First-principles data

AM05 predicts that Ta2FeCoNi4 in Cmmm has a net moment of 0.28 μB/atom.